{"compound": "Al₅CuRu₄", "space_group": "P4/mmm, #123", "system": "(110)-oriented surface, 8.5-Å-thick slab", "method": "HSE06", "electronic density of states near the Fermi level (within about 0.2 eV) [states/eV per atom]": 0.411}